With PET-MAD-S 1.6 (machine-learned potential), we obtain for ordered In₀.₂₅Al₀.₇₅Sb (space group No. 25) (+1.6% uniaxial strain along [100]) a volume per atom of 31.0 Å^3/atom.

Calculations on LiAgGa₂Te₄ (space group No. 82) with HSE06@PBE yield a calculated band gap of 1.84 eV.